Computed values

Within MACE-MPA-0+D3(BJ) (machine-learned potential), a 2D form of ZrSn2S3Se3 (Cm) (2 monolayers) is found to have a cleavage energy of 0.4 J/m².
Within PBE+D3(BJ), a 2D form of Sb2Se2Te (R3m) (1 monolayer) is found to have a cleavage energy of 0.5 J/m².